First-principles data

## reaction NiCp(NO)* → Ni(NO)* + (Cp)* on Si-terminated NiSi2(111) precovered with 5.2 CH3 per nm², 1.15 nm² cell
r2SCAN+rVV10//rev-vdW-DF2 results
remark: the same calculation in rev-vdW-DF2 missed its lab check on clean surfaces' barriers
intrinsic activation energy of the surface step, from the adsorbed reactant: 1.32 eV
transition-state energy relative to the gas-phase reactant: -0.01 eV
ETS(covered) − ETS(clean), both relative to the gas phase: 1.45 eV

## SiH(CH3)3* dissociation to SiH(CH3)2* + CH3* on CH3-precovered Ru(0001) (5.9 CH3 nm⁻²), 1.02 nm² cell
optB88-vdW//rev-vdW-DF2 results
remark: the same calculation in rev-vdW-DF2 missed its lab check on clean surfaces' barriers; any barrier to entering the layer is left out; only an estimate, as no saddle converged
transition-state energy relative to the gas-phase reactant: -0.02 eV

## rutile GeO2, point defect Au_Ge, in its lowest form at each charge
DD-r2SCAN results
remark: the supercell may bias an open shell's anisotropy; not checked against measurements
lowest diagonal component of the elastic dipole tensor in its principal axes, for charge state -1 and a Fermi level at the valence band edge (positive if it swells the crystal): 14.1 eV
P2 (principal elastic dipole components ordered P1 ≤ P2 ≤ P3, positive = expansive), q = -1, EF = E_VBM: 23.1 eV
most positive principal value of the elastic dipole tensor for charge state -1, Fermi level pinned at the VBM (positive for an expansive defect): 27.0 eV

## Ni-decorated bcc Mo Σ11(332)[1-10] symmetric tilt GB, 1.07 solute atoms per nm²
RPBE results
remark: the same calculation in r2SCAN missed its lab check
E_seg at the most stable site (reference: most stable site in bulk Mo, negative = bound): -1.30 eV

## ordered GeSe0.75S0.25 [P-1], point defect Ti_Ge, an ordered alloy, on the 2i site with 1 S + 2 Se neighbours at a mean 2.53 Å
r2SCAN+rVV10 results
Bader charge of the Ti atom in charge state +1: 1.57 e
Bader charge of the Ti atom in charge state 0: 1.39 e
Bader charge of the Ti atom in charge state -1: 1.29 e

## bare HfN(100) following fluorine adsorption, 29.4 × 10¹⁴ cm⁻² F added, reaction F(g) → F(surface), 0.81 nm² cell
RPBE//r2SCAN+rVV10 results
remark: not checked against measurements; a rebuilt layer, which a real surface needn't reach; the slab may be too thin
avg. reaction energy, zero to current coverage: -4.80 eV

## amorphous-phase Nb2O5, reaction Nb-O + H2 → Nb-H + H-O of one molecule with one Nb-O bond, lowest found in a search over such bonds
r2SCAN on r2SCAN+rVV10 geometries results
remark: the same calculation in r2SCAN+rVV10 missed its lab check on reaction energies; a learned potential made the glass; the search is unsure in glasses with a metal; reducing the cations instead may be far more favourable; the attacked bond doesn't fully break
E(product) − E(empty glass) − E(free molecule): -0.23 eV

## HfZrO4 [Pc], Al on Hf's site next to Al on Hf's site, polar orthorhombic phase, Hf and Zr in alternate (001) planes, charge -1, spin 1/2, about C1 symmetry, nucleus: Zr with 7 O at 2.05 to 2.35 Å, 3.52 Å from the atom with the most spin
DD-PBE0 on HSE06 geometries results
remark: this charge is never the stable one; the isotropic part is numerically unsure by about 3 MHz; the isotropic part lacks core polarization
isotropic ⁹¹Zr HFCC: 2.95 MHz

## oxidation of the Si-Si bond in the silicon cluster model Si(SiH3)2F-SiH3 by aqueous H2O2/HCl, 3 further explicit waters, etchant at 1 mol/L, its parts already together, one-step oxidation
ωB97M-V/SMD//B3LYP-D4 results
remark: this method missed its lab check; the change with temperature is unreliable
effective activation Gibbs energy at 80 °C (maximum rise above the lowest preceding minimum, reactants included): 114.1 kJ mol⁻¹
decadic logarithm of the Eyring–Polanyi rate per bond in s⁻¹ at 80 °C with the pre-formed etchant complex at 1 mol dm⁻³: -4.0

## amorphous In-Zn mixed oxide with a molar In-to-Zn ratio of 1:3, O atom (bonded to 1 In and 3 Zn; 2.09 Å from the defect) at interstitial H (charge -1; as a hydroxyl; nearest metals In at 2.5 Å, Zn at 2.5 Å, Zn at 2.6 Å, Zn at 2.6 Å and Zn at 2.7 Å)
LAK on r2SCAN geometries results
remark: such values missed their lab check; a learned potential made the glass; it may ionize in a larger cell; metals trap two of the electrons, and in HSE06 such forms are almost never as stable as charge +1; includes a lasting rearrangement of the glass
¹⁷O QCC (C_Q): 2.30 MHz

## gas-phase dissociation AlMe2(NC4H8) → AlMe(NC4H8) + CH3, ligand: pyrrolidino
B2GP-PLYP-D3(BJ)//ωB97X-D3(BJ) results
remark: not checked against measurements
0 K bond dissociation energy: 3.50 eV

## SiH4 on the Si-terminated tetragonal MoSi2(112) surface at an initial F coverage of 16.9 atoms/nm², 1.24 nm² cell
r2SCAN+rVV10//rev-vdW-DF2 results
remark: the same calculation in rev-vdW-DF2 missed its lab check on clean surfaces; the surface itself rearranges; the layer has a lower arrangement that the search missed; may include a further rebuilding of the surface
energy of adsorption (negative = exothermic): -0.25 eV
weakening of adsorption relative to the clean surface (positive if weaker): -0.03 eV

## amorphous 2:1:3 indium-gallium-zinc oxide, O atom (bonded to 1 In, 1 Ga and 2 Zn; 3.03 Å from the defect) at an O vacancy holding two H (charge 0; as two H on metals; the missing O was bonded to 2 In and 2 Zn; nearest metals In at 2.2 Å, In at 2.2 Å, Zn at 2.4 Å, Zn at 3.1 Å and Zn at 3.1 Å)
HSE06 on r2SCAN geometries results
remark: such values missed their lab check; a learned potential made the glass
¹⁷O QCC (C_Q): 2.30 MHz

## amorphous In-Zn oxide (In:Zn = 5:1), O atom (bonded to 3 In; to 4 In without the defect; 3.71 Å from the defect) at an O vacancy (charge +2; the missing O was bonded to 4 In; nearest metals In at 2.2 Å, In at 2.2 Å, In at 2.4 Å, In at 2.4 Å and In at 3.0 Å)
LAK on r2SCAN geometries results
remark: such values missed their lab check; a learned potential made the glass; the sign means little, as η is near 1
¹⁷O QCC (C_Q): 2.26 MHz

## baddeleyite (ZrO2), Si_Zr–F_O complex, charge -1, on the O site with 4 Zr at 2.15 to 2.27 Å
r2SCAN meta-GGA results
remark: such values missed their lab check
O 1s BE(defective) − BE(pristine), initial state only, single atom, higher-valued of 2 kinds of site at 3.2 Å from the defect centre: -0.06 eV
initial-state shift in O 1s core-electron binding energy (ΔCEBE) from its perfect-crystal value, for a single atom 3.4 Å from the defect center: -0.18 eV
initial-state shift in O 1s core-electron binding energy (ΔCEBE) from its perfect-crystal value, for a single atom 3.5 Å from the defect center: -0.18 eV
initial-state shift in O 1s core-electron binding energy (ΔCEBE) from its perfect-crystal value, for a single atom 3.7 Å from the defect center: -0.19 eV
initial-state shift in O 1s core-electron binding energy (ΔCEBE) from its perfect-crystal value, for a single atom 4.9 Å from the defect center: -0.25 eV
initial-state shift in O 1s core-electron binding energy (ΔCEBE) from its perfect-crystal value, for a single atom 5.3 Å from the defect center: -0.27 eV

## GaN (wurtzite), Zn content 8.33% and Hf content 8.33% of cation sites, (0001) film at 0% biaxial strain, one quasi-random Ga40Zn4Hf4N48 cell, lowest unconstrained path found for polarization reversal in 48 formula units
HSE06 on r2SCAN+rVV10 geometries results
theoretical VBM–CBM gap (at the transition state): 2.77 eV

## transfer of one hydrogen atom from Si2H6* to the surface, leaving SiH3SiH2*, on NiSi(111) (Ni/Si-terminated, 8.6 preadsorbed CO/nm²), 1.16 nm² cell
harmonic transition-state theory on RPBE//rev-vdW-DF2 results
remark: the surface itself rearranges; the layer rearranges into a higher form than its reference, and a lower one may exist
log10(k_rev/s⁻¹) at 300 °C, per site at unit coverages: 2.9
decadic logarithm of the reactive sticking coefficient at 300 °C in the absence of blocking by the layer: -20.0

## C_i near the SiO2/Si3N4 interface, 1.3 Å into the amorphous SiO2 from interface 2, bonded to 1 N + 1 O + 1 Si at charge +2, bonded to 1 O + 2 Si at charge -2
HISS results
remark: one site in one model; a metastable level in HSE06; its depth differs with its charge; the same calculation in HSE06 missed its lab check
ε(+2/+1) − E_VBM, a-Si3N4: 0.81 eV

## Sc/H co-substituted polar orthorhombic Hf0.5Zr0.5O2, Sc at 3.12% of the cation sublattice and H at 1.56% of the anion sublattice, stress-free, one quasi-random Zr16Hf15ScO63H cell, uniform polarization reversal with the polar and spacer layers swapping roles
DFT-LDA results
remark: not checked against measurements; the band's highest image may be no saddle; another path to the same state is lower
ferroelectric switching energy barrier: 150.8 meV per formula unit

## GaP (gallium phosphide) [F-43m], O_P at the P core of the 30° Shockley partial dislocation, Burgers vector 1/6⟨112⟩, line along ⟨110⟩, glide plane (111), core structure: glide set, with its core atoms paired along the line, one defect per 15.4 Å of line
HSE06 on r2SCAN geometries results
remark: the same calculation in r2SCAN missed its lab check in Si; includes the potential of a charged line, which depends on the cell
defect–dislocation binding energy at midgap EF, q = -1 at the core and q = +1 in the bulk, positive for attraction: 1.95 eV
binding energy to the dislocation in charge state +1 (positive = attractive): 0.51 eV
binding energy to the dislocation in charge state -1 (positive = attractive): 2.58 eV

## zinc-blende InP [F-43m], H_i–O_P complex, charge +1, spin 1/2, about C3v symmetry, nucleus: In with 1 H at 2.42 Å and 3 P at 2.54 Å, 2.42 Å from the atom with the most spin
HSE06 hybrid DFT results
remark: this charge is never the stable one; the isotropic part lacks core polarization
smallest-magnitude principal value of the ¹¹⁵In hyperfine tensor: 1086 MHz
intermediate-magnitude principal value of the ¹¹⁵In hyperfine tensor: 1086 MHz
¹¹⁵In hyperfine A-tensor eigenvalue with the largest absolute value: 1475 MHz

## amorphous In-Ga oxide (In:Ga = 3:1), In atom (bonded to 7 O; to 6 O without the defect; 3.78 Å from the defect) at interstitial H (charge -1; as a hydroxyl; nearest metals Ga at 2.4 Å, In at 2.4 Å, In at 2.5 Å, In at 2.7 Å and In at 3.5 Å)
r2SCAN meta-GGA results
remark: such values missed their lab check, which had only other elements; a learned potential made the glass; metals trap two of the electrons, and in HSE06 such forms are almost never as stable as charge +1; includes a lasting rearrangement of the glass
¹¹⁵In NMR quadrupolar coupling parameter C_Q: 193 MHz
electric-field-gradient (EFG) asymmetry η: 0.17

## amorphous In-Zn mixed oxide with a molar In-to-Zn ratio of 1:5, O atom (of a hydroxyl; neighbours Zn at 1.94 Å (which has 4 O), Zn at 2.03 Å (4 O), Zn at 2.26 Å (4 O); H at 0.983 Å; 0.98 Å from the defect) at interstitial H (charge +1; as a hydroxyl; nearest metals Zn at 2.2 Å, Zn at 2.4 Å, Zn at 2.4 Å, Zn at 2.7 Å and In at 2.7 Å), 1 eV broadening, energy scale calibrated to ZnO's measured peak
LAK with a full core hole on r2SCAN geometries results
remark: not checked against measurements; a learned potential made the glass; includes a lasting rearrangement of the glass
maximum cross-section σ_max of the 1st of 3 O K-edge absorption peaks: 1.23 Mb
σ_abs at O K-edge peak 2 of 3: 1.24 Mb
oxygen K-edge X-ray absorption cross section at peak 3 of 3: 0.57 Mb

## antipolar o-ZrO2 (Pbca) with 6.25% of cation sites occupied by La and 6.25% by Ta, clamped to the polar phase's (001) plane at 0% biaxial strain, in its own lowest orientation, one quasi-random Zr28La2Ta2O64 cell
DFT (PBEsol) results
remark: not checked against measurements
energy relative to the polar orthorhombic Pca2_1 film: -10.2 meV per formula unit

## 2H-AlN, point defect Be_Al, charge 0, spin 1/2, about C3v symmetry, nucleus: Al with 4 N at 1.89 to 1.91 Å, 4.97 Å from the atom with the most spin, mean of 3 alike
DD-PBE0 on HSE06 geometries results
remark: the isotropic part lacks core polarization
isotropic component of the aluminum-27 hyperfine interaction: 1.77 MHz
axial part b of the aluminum-27 hyperfine interaction (A∥ = A_iso + 2b): 0.75 MHz

## the aqueous cleavage of the Si-Cl bond of SiH3-Cl by HF2⁻, 3 further explicit waters, etchant at 1 mol/L, associative path
ωB97M-V/C-PCM//B3LYP-D4 results
remark: this method missed its lab check; no saddle was found, so a constrained structure stands in for it
G(TS2) − G(separated reactants) for the Si–Cl bond-breaking step at 25 °C: -29.6 kJ mol⁻¹

## gaseous Be2Cl4 in the saturated vapor over solid BeCl2, framework structure, space group I41/acd, 16 formula units per primitive cell
rev-vdW-DF2 results
remark: this method missed its lab check on differences between like compounds; melting and decomposition are ignored; this functional's sublimation energies depend on the pseudopotentials
mole fraction in the saturated vapor at a total pressure of 1 Torr: 0.13

## zincite (ZnO), V_Zn–Ag_Zn complex, net spin 1 μB at charge 0 and 0 μB at charge -1
HSE06 hybrid DFT results
remark: a lower electronic state was found; such values missed their lab check
emission linewidth at 0 K for electron capture by the 0 charge state: 0.44 eV

## the reaction tmeda* → CH3N(CH3)CH2CHN(CH3)CH3* + H* on Al-terminated NiAl(100), tmeda: tetramethylethylenediamine
rev-vdW-DF2 results
d(C–H) at the transition state for the bond being cleaved: 1.52 Å
abs(ν_imag) at the TS, rigid slab: 1234 cm-1
Bader charge on the adsorbate in the transition state (net): -0.90 e
zero-point energy correction to the forward activation energy: -0.18 eV

## monoclinic HfO2 [P21/c], interstitial Fe, charge +2, 2 unpaired electrons, no free-carrier scattering, averaged over directions
r2SCAN + T-matrix and Boltzmann transport results
remark: this method missed its lab check on dopants that give free carriers; the defect's scattering is probably a little low; leaves out scattering by the defect's spin or reorientation; the host's anharmonic force constants fit less well than usual
threshold defect concentration (10% decrease in lattice thermal conductivity κ_lat, 300 K): 5.6e+19 cm^-3
threshold defect concentration (50% decrease in lattice thermal conductivity κ_lat, 300 K): 8.6e+20 cm^-3

## F-covered Ag(100) at a coverage of 9.0 F atoms/nm², starting from the clean surface, reaction F(g) → F(surface), 1.33 nm² cell
r2SCAN+rVV10 results
remark: this method missed its lab check
avg. reaction energy, zero to current coverage: -3.70 eV

## aqueous oxidation of the Ge-Ge bond of Ge(OGeH3)2(GeH3)-GeH3 (a cluster model of germanium under its native oxide) by HO2⁻, 3 further explicit waters, etchant at 1 mol/L, multistep oxidation
r2SCAN-D4/SMD//B3LYP-D4 results
remark: this method missed its lab check; the vibrations don't confirm a saddle
first transition-state free energy referenced to the reactants at infinite separation (germanium–oxygen bond formation, 25 °C): 28.5 kJ mol⁻¹